First-principles data

hexagonal close-packed Ru (10$\bar{1}$1) (film 4.1 angstroms in thickness) was studied in LDA (remark: doubtful: it includes the strain energy of another functional's geometry), where its γ$_{surf}$ equals 3.30 J m-2. Within HSE06, a Nb atom occupying a Hf lattice site in F5 Ga1 Hf1 (space group C2/c) (substitution level 1/4) is found to have a calculated energy gap between occupied and unoccupied states of 2.828 eV and a M$_{tot}$ per cell of 1 Bohr magnetons. Within r2SCAN-L, Ag1 S4 Zr2 (space group Fd$\bar{3}$m) is found to have a density of electronic states g(E) within roughly 0.4 eV on either side of the Fermi level of 0.423 states/eV per atom. Within r2SCAN, Co2 Ni2 Ru1 (space group C2/m) is found to have a density of electronic states g(E) within roughly 0.2 eV on either side of the Fermi level of 1.016 states/eV per atom, a spin polarization around the Fermi energy of -46.75 % and a largest local spin magnetic moment μ$_{spin}$ of 1.985 Bohr magnetons. Within r2SCAN, Na substituting for Ca in Ca3AuSn3Ge2 (space group P31m) (1 in 9) is found to have a substitution energy E$_{sub}$ of 1.16 eV. Within HSE06, Bi substituting for Ti (site 2 of 2) in La4Ti3O12 (space group R-3) (1 in 6) is found to have a substitution energy E$_{sub}$ of 8.93 eV. Within r2SCAN, a Si atom occupying a Ga lattice site (3-fold site) in Ba4 Ga5 In1 Sr1 (space group P$\bar{6}$m2) (substitution level 1/20) is found to have a substitution energy E$_{sub}$ of 0.32 eV. Pd1 Te5 (100) (space group P2/m) (film 15.3 angstroms in thickness) was studied in HSE06 (remark: doubtful: it includes the strain energy of another functional's geometry), where its γ$_{surf}$ equals 0.27 J m-2.